First-principles data

crystal, case, method, remark, shortest Ru–Ru bond length [angstrom], maximum Ru–Ru bond length [angstrom], interatomic distance of the Ru-Cl bond (substrate to adsorbate) [angstrom], interatomic distance of the Ru-Hf bond (substrate to adsorbate) [angstrom]
uncovered (0001) face of ruthenium, "surface Ru atom (bonded to 9 Ru, and to Cl and Hf of the adsorbate; 0.1 Å above the adsorbate-free surface's top heavy atom; one of 2 alike) beside the adsorbed product of the step HfCl4 → HfCl3* + Cl*, coverage 0.99 per nm²", r2SCAN+rVV10, the product may have lower forms, 2.60, 2.81, 2.53, 3.01